uncharged aqueous species [Zr(C₇H₅O₃)(OH)₃(H₂O)₂], octahedral, singlet, ligand bound by 1 carboxyl O, protonated at phenolic O; ligand, in any protonation state: salicylate by B3LYP-D4/C-PCM with 12 explicit outer waters -> average Zr–O(carboxyl) bond length 2.183 Å, average Zr–OH bond length 2.014 Å, mean Zr–O(H2O) bond length 2.293 Å, number of hydrogen bonds accepted from the solute by outer-shell water molecules 6, count of accepted hydrogen bonds from outer-sphere water 5